Calculated properties

When the (001) surface of Ag5In4 (P-1) (8.8 Å film) is calculated with r2SCAN meta-GGA, the density of states within about 0.2 eV of the Fermi level is 0.401 states/eV per atom.